Computed values

Formula; Space group; Theory; Formation energy per atom [eV per atom]
copper cadmium germanium selenide; Pmn21; hybrid DFT (HSE06); -0.47